Calculated properties

Within r2SCAN ΔSCF on r2SCAN+rVV10 geometries, a surface Si atom (bonded to 2 Si and 4 Ti, and to Si of the adsorbate; 0.1 Å above the adsorbate-free surface's top heavy atom; one of 2 alike) beside intact adsorbed SiH2 on clean C54 TiSi2(001) surface (adsorbed at an areal density of 0.64/nm²) (remark: its lab check passed, but had no case like this; the thin slab distorts; the surface is metastable, as it has a lower form) is found to have a Si 2p3/2 core-level binding energy relative to EF (calibrated against one experimental peak) of 99.19 eV, a silicon 2p3/2 core-electron binding energy shift (ΔCEBE) from the same level in the substrate of 0.21 eV, an initial-state term of ΔEB(Si 2p3/2) relative to the substrate line of 0.26 eV and a final-state contribution to the Si 2p3/2 core-level shift relative to the substrate peak of -0.05 eV.
A Si atom (bonded to F and 3 C) of intact adsorbed SiMe3F on amorphous HfO2 surface at a coverage of 6.7 OH per nm² (adsorbed at an areal density of 0.84/nm²) was studied in PBEsol ΔSCF on r2SCAN+rVV10 geometries (remark: its lab check passed, but had no case like this; one small patch, and a learned potential made the glass), where its EB(Si 2p3/2) (adsorbate-free surface E_vac = 0, calibrated to one experimental line) equals 106.48 eV.
Within PBEsol ΔSCF on r2SCAN+rVV10 geometries, a surface Si atom (bonded to 4 Ni and Si, and to C of the adsorbate; level with the adsorbate-free surface's top heavy atom) beside intact adsorbed CoCp2 on clean NiSi(010) surface (indexed in Pnma with b as the shortest axis) (adsorbed at an areal density of 0.89/nm²) (remark: its lab check passed, but had no case like this; the thin slab distorts; the surface is metastable, as it has a lower form; partly dissociated, with a bond stretched by over 18%; a bond of the surface opens) is found to have a Si 2p3/2 core-level binding energy relative to EF (calibrated against one experimental peak) of 99.63 eV and a silicon 2p3/2 core-electron binding energy shift (ΔCEBE) from the same level in the substrate of -0.13 eV.
Within PBEsol ΔSCF on r2SCAN+rVV10 geometries, a Si atom (in C2H8NSi; bonded to 2 H and N, and to O of the surface) of reacted SiH3(NMe2) (split into C2H8NSi (on O) and H (on Si)) on dried amorphous SiO2, with strained, exposed Si and 1.4 free OH per nm² (coverage 0.69 per nm²) (remark: its lab check passed, but had no case like this; one small patch, and a learned potential made the glass; the surface is metastable, as it has a lower form; other products may be lower) is found to have an EB(Si 2p3/2) (adsorbate-free surface E_vac = 0, calibrated to one experimental line) of 107.18 eV and a silicon 2p3/2 core-electron binding energy shift (ΔCEBE) from the same level in the substrate of -1.39 eV.
A surface Si atom (bonded to 3 N, and to N of the adsorbate; 0.3 Å above the adsorbate-free surface's top heavy atom) beside intact adsorbed HNMe2 on pristine β-Si3N4(10-10) (adsorbed at an areal density of 0.76/nm²) was studied in HSE06 ΔSCF on r2SCAN+rVV10 geometries (remark: its lab check passed, but had no case like this; a bond of the surface opens), where its EB(Si 2p3/2) (adsorbate-free surface E_vac = 0, calibrated to one experimental line) equals 108.10 eV and its silicon 2p3/2 core-electron binding energy shift (ΔCEBE) from the same level in the substrate equals 0.66 eV.
Within r2SCAN ΔSCF on r2SCAN+rVV10 geometries, a Si atom (in C4H13N2Si; bonded to H and 2 N, and to O of the surface) of the adsorbed product of the step O-H* + SiH(NMe2)3 → O-SiH(NMe2)2* + HNMe2 on hydroxylated anatase TiO2(001), with 4.7 terminal OH per nm² (coverage 0.78 per nm²) (remark: its lab check passed, but had no case like this; the real surface's full reconstruction is left out; the product may have lower forms) is found to have an EB(Si 2p3/2) (adsorbate-free surface E_vac = 0, calibrated to one experimental line) of 106.83 eV.
A Si atom (in H8NSi3; bonded to 3 H and N; one of 2 alike) of reacted trisilylamine (split into FH8NSi3 (with F from the slab, with no bond to the surface) and H (on Si)) on Si(100)-(2×1), with one F on each dimer atom (coverage 0.85 per nm²) was studied in PBEsol ΔSCF on r2SCAN+rVV10 geometries (remark: its lab check passed, but had no case like this; other products may be lower), where its EB(Si 2p3/2) (adsorbate-free surface E_vac = 0, calibrated to one experimental line) equals 106.75 eV and its silicon 2p3/2 core-electron binding energy shift (ΔCEBE) from the same level in the substrate equals 1.11 eV.
A Si atom (in Cl5Si2; bonded to 3 Cl and Si) of the adsorbed product of the step Si-H* + Si2Cl6 → Si-Si(SiCl3)Cl2* + HCl (SiCl3 = trichlorosilyl) on hydrogen-passivated Si0.5Ge0.5(100)-2×1 surface (one H on each dimer atom) (adsorbed at an areal density of 0.82/nm²) was studied in PBEsol ΔSCF on r2SCAN+rVV10 geometries (remark: its lab check passed, but had no case like this; one random arrangement of the alloy; the product may have lower forms), where its EB(Si 2p3/2) (adsorbate-free surface E_vac = 0, calibrated to one experimental line) equals 107.24 eV and its silicon 2p3/2 core-electron binding energy shift (ΔCEBE) from the same level in the substrate equals 3.16 eV.
A Si atom (bonded to 2 H and 2 N, and to O of the surface) of intact adsorbed SiH2(NHtBu)2 on bare MgO (100) substrate (adsorbed at an areal density of 0.71/nm²) was studied in r2SCAN ΔSCF on r2SCAN+rVV10 geometries (remark: its lab check passed, but had no case like this), where its EB(Si 2p3/2) (adsorbate-free surface E_vac = 0, calibrated to one experimental line) equals 105.50 eV.
A Si atom (bonded to 3 O and C) of intact adsorbed (3-aminopropyl)triethoxysilane on Ru(0001), with a full layer of H in fcc hollows (coverage 0.63 per nm²) was studied in r2SCAN ΔSCF on r2SCAN+rVV10 geometries (remark: its lab check passed, but had no case like this; at best metastable, as a reacted form is lower; the hole is probably overscreened in this small cell), where its Si 2p3/2 core-level binding energy relative to EF (calibrated against one experimental peak) equals 101.91 eV.
Within PBEsol ΔSCF on r2SCAN+rVV10 geometries, a Si atom (in Cl3Si; bonded to 3 Cl, and to Al of the surface) of the adsorbed product of the step SiCl4 → SiCl3* + Cl* on bare Al(111) (coverage 0.91 per nm²) (remark: its lab check passed, but had no case like this; the product may have lower forms) is found to have a Si 2p3/2 core-level binding energy relative to EF (calibrated against one experimental peak) of 101.51 eV.
Within r2SCAN ΔSCF on r2SCAN+rVV10 geometries, a Si atom (in C3H9Si; bonded to 3 C, and to O of the surface) of reacted SiHMe3 (split into C3H9Si (on O) and OH (with O from the slab, with no bond to the surface)) on bare Cu2O (111) substrate (adsorbed at an areal density of 0.81/nm²) (remark: its lab check passed, but had no case like this; another termination may be more stable; the surface is metastable, as it has a lower form; includes a rearrangement of the slab; other products may be lower) is found to have an EB(Si 2p3/2) (adsorbate-free surface E_vac = 0, calibrated to one experimental line) of 106.50 eV.
A Si atom (in C3H9Si; bonded to 3 C, and to O of the surface) of reacted SiHMe3 (split into C3H9Si (on O) and H (on Ga)) on pristine β-Ga2O3(010) (adsorbed at an areal density of 0.73/nm²) was studied in PBEsol ΔSCF on r2SCAN+rVV10 geometries (remark: its lab check passed, but had no case like this; the surface is metastable, as it has a lower form; other products may be lower), where its EB(Si 2p3/2) (adsorbate-free surface E_vac = 0, calibrated to one experimental line) equals 106.52 eV.
A surface Si atom (bonded to 3 Co and 2 Si, and to Cl of the adsorbate; 0.1 Å below the adsorbate-free surface's top heavy atom; one of 2 alike) beside intact adsorbed WOCl4 on bare CoSi2(111), ending in a Si-Co-Si trilayer (coverage 0.91 per nm²) was studied in r2SCAN ΔSCF on r2SCAN+rVV10 geometries (remark: its lab check passed, but had no case like this; partly dissociated, with a bond stretched by over 18%; at best metastable, as a reacted form is lower), where its Si 2p3/2 core-level binding energy relative to EF (calibrated against one experimental peak) equals 99.37 eV, its silicon 2p3/2 core-electron binding energy shift (ΔCEBE) from the same level in the substrate equals -0.02 eV, its initial-state term of ΔEB(Si 2p3/2) relative to the substrate line equals 0.18 eV and its final-state contribution to the Si 2p3/2 core-level shift relative to the substrate peak equals -0.20 eV.
A Si atom (in Cl5Si2; bonded to 3 Cl and Si) of the adsorbed product of the step O-H* + Si2Cl6 → O-Si(SiCl3)Cl2* + HCl (SiCl3 = trichlorosilyl) on (111) surface of TiN with a full oxygen overlayer where the next nitrogen layer would lie and hydrogen on every third oxygen atom (adsorbed at an areal density of 1.08/nm²) was studied in RPBE ΔSCF on r2SCAN+rVV10 geometries (remark: its lab check passed, but had no case like this; an idealized termination; the product may have lower forms), where its Si 2p3/2 core-level binding energy relative to EF (calibrated against one experimental peak) equals 102.96 eV.
A Si atom (in Cl4Si2; bonded to Cl and Si, and to 2 O of the surface) of the adsorbed product of the step O-H* + O-Si(SiCl3)Cl2* → (O)2Si(SiCl3)Cl* + HCl (earlier: Si2Cl6 binds at O-H and loses Cl as HCl; SiCl3 = trichlorosilyl) on hydroxyl-terminated α-Al2O3(0001) at a bridging OH coverage of 15.3 nm⁻² (adsorbed at an areal density of 0.73/nm²) was studied in r2SCAN ΔSCF on r2SCAN+rVV10 geometries (remark: its lab check passed, but had no case like this; the product may have lower forms), where its EB(Si 2p3/2) (adsorbate-free surface E_vac = 0, calibrated to one experimental line) equals 106.14 eV.
A Si atom (bonded to N and 3 C) of intact adsorbed SiMe3(NMe2) on bare (110)-oriented tantalum surface (adsorbed at an areal density of 0.81/nm²) was studied in r2SCAN ΔSCF on r2SCAN+rVV10 geometries (remark: its lab check passed, but had no case like this), where its Si 2p3/2 core-level binding energy relative to EF (calibrated against one experimental peak) equals 101.36 eV.
Within PBEsol ΔSCF on r2SCAN+rVV10 geometries, a Si atom (bonded to 2 H and 2 Cl, and to O of the surface) of intact adsorbed SiH2Cl2 on clean (-111)-oriented monoclinic ZrO2 surface (adsorbed at an areal density of 0.75/nm²) (remark: its lab check passed, but had no case like this; at best metastable, as a reacted form is lower) is found to have an EB(Si 2p3/2) (adsorbate-free surface E_vac = 0, calibrated to one experimental line) of 106.79 eV.
Within r2SCAN ΔSCF on r2SCAN+rVV10 geometries, a Si atom (bonded to 4 Mo of the surface) of reacted SiI4 (split into Si (on Mo) and 4 × I (on Mo)) on bare (110)-oriented molybdenum surface (adsorbed at an areal density of 0.89/nm²) (remark: its lab check passed, but had no case like this; other products may be lower) is found to have a Si 2p3/2 core-level binding energy relative to EF (calibrated against one experimental peak) of 98.10 eV.
Within r2SCAN ΔSCF on r2SCAN+rVV10 geometries, a Si atom (in C5H16NSi2; bonded to N and 3 C) of reacted SiMe3(NHSiMe3) (split into C5H16NSi2 (on Pt) and CH3 (on Pt)) on bare (111)-oriented platinum surface (adsorbed at an areal density of 0.94/nm²) (remark: its lab check passed, but had no case like this; other products may be lower) is found to have a Si 2p3/2 core-level binding energy relative to EF (calibrated against one experimental peak) of 100.46 eV.
Within PBEsol ΔSCF on r2SCAN+rVV10 geometries, a Si atom (in SiH3; bonded to 3 H, and to Ge of the surface) of the adsorbed product of the step SiH3(NiPr2) → SiH3* + NiPr2* on clean Ge(100)-p(2×2) surface with asymmetric dimers (adsorbed at an areal density of 0.78/nm²) (remark: its lab check passed, but had no case like this; the product may have lower forms) is found to have an EB(Si 2p3/2) (adsorbate-free surface E_vac = 0, calibrated to one experimental line) of 104.71 eV.
Within PBEsol ΔSCF on r2SCAN+rVV10 geometries, a Si atom (in ClH2Si; bonded to 2 H and Cl, and to 2 Cu of the surface) of reacted SiH2Cl2 (split into ClH2Si (on Cu) and Cl (on Cu)) on bare Cu(100) (coverage 0.99 per nm²) (remark: its lab check passed, but had no case like this; other products may be lower) is found to have a Si 2p3/2 core-level binding energy relative to EF (calibrated against one experimental peak) of 100.42 eV.
Within r2SCAN ΔSCF on r2SCAN+rVV10 geometries, a Si atom (in Cl5Si2; bonded to 2 Cl and Si, and to O of the surface) of the adsorbed product of the step O-H* + Si2Cl6 → O-Si(SiCl3)Cl2* + HCl (SiCl3 = trichlorosilyl) on hydroxylated rutile SnO2(110), 4.7 OH_t and 4.7 OH_b per nm² (adsorbed at an areal density of 0.78/nm²) (remark: its lab check passed, but had no case like this; the product may have lower forms) is found to have an EB(Si 2p3/2) (adsorbate-free surface E_vac = 0, calibrated to one experimental line) of 107.43 eV.
A surface Si atom (bonded to 3 C, and to C of the adsorbate; level with the adsorbate-free surface's top heavy atom) beside intact adsorbed pyridine on bare 4H-SiC(11-20) (coverage 0.93 per nm²) was studied in PBEsol ΔSCF on r2SCAN+rVV10 geometries, where its EB(Si 2p3/2) (adsorbate-free surface E_vac = 0, calibrated to one experimental line) equals 105.21 eV and its silicon 2p3/2 core-electron binding energy shift (ΔCEBE) from the same level in the substrate equals -0.36 eV.